SiH2/Mo(110) adsorption system / optB88-vdW//rev-vdW-DF2 (remark: the same calculation in rev-vdW-DF2 missed its lab check) / formation energy (against SiH4(g) and H2(g)): -1.67 eV